Computed values

| compound | space group | case | theory | remark | result | experiment |
|---|---|---|---|---|---|---|
| NbMoCo6 | P4/mmm | - | LDA+SOC | - | magnetic moment 0.38 μ_B/atom | - |
| Mo2Rh3Co3 | Amm2 | - | PET-OMat-S (machine-learned potential) | - | formation energy per atom -0.13 eV/atom | - |
| FePt6Ni | P4/mmm | +2% biaxial strain parallel to (001) | DFT-PBEsol | - | strain component in the direction normal to (001) -2.365 % | - |
| HgZn5S5Se | P3m1 | - | DFT-r2SCAN | - | effective mass of electrons 0.18 m_e | - |
| TiV2Ga3 | Cmmm | - | MS-PBEl | - | formation energy per atom -0.39 eV/atom | - |
| ordered Hf1.5Zr1.5N | R32 | pressurized to 3 GPa | DFT-r2SCAN | - | volume 17.4 Å³ per atom | - |
| Ta6CrMo5 | Immm | ε_biax = +3% in the (010) plane, all other strains zero | HSE12 | - | calculated band gap 0.00 eV | - |
| Lu3Cu3SeS5 | P31m | - | r2SCAN+D3(BJ) | - | directionally averaged hole effective mass (harmonic mean) 0.650 m_e | - |
| CsNaCd2Sb2 | P-3m1 | - | DFT-HSE06 | - | calculated minimum direct energy gap 0.470 eV | - |
| lithium thioantimonite | R-3 | ε_biax = +2% in the (0001) plane, all other strains zero | DFT-PBEsol | - | effective mass of electrons 0.81 m_e | - |
| SrRu2Sn2 | I4/mmm | - | DFT-PBEsol | without LO-TO splitting | highest phonon wavenumber at q = 0 (without LO–TO splitting) 243 cm⁻¹ | - |
| Ag2CuSiSe4 | I-42m | - | DFT-HSE06 | doubtful: it includes the strain energy of another functional's geometry | formation energy per atom -0.29 eV/atom | - |
| cubic potassium manganese chloride | - | -2% biaxial strain parallel to (111) | DFT-r2SCAN | - | largest local spin magnetic moment μ_spin 4.461 μB; energy difference ΔE with respect to the unstrained lattice 4.138 meV per atom; mean in-plane stress σ_∥ (positive = tensile) -1.363 GPa | unstrained KMnCl3 (orthorhombic, Pnma): ordered moment = 3.78 μB (for Mn, 1.4 K) |
| Cs2CdTiO4 | I-4 | - | DFT-r2SCAN | - | formation energy per atom -2.26 eV/atom | - |
| Nb3Mo3Ni2 | P4mm | - | DFT-HSE06 | - | elastic stiffness coefficient c33 300.5 GPa; elastic stiffness coefficient c44 80.99 GPa; VRH Poisson's ratio 0.351; longitudinal wave velocity of the polycrystalline aggregate 5.777 km s⁻¹; polycrystalline transverse sound velocity 2.769 km s⁻¹; Debye temperature derived from elastic moduli 374.8 K | - |
| Zn2CdO3 | Cmc21 | - | DFT-r2SCAN | - | calculated minimum direct energy gap 0.662 eV | - |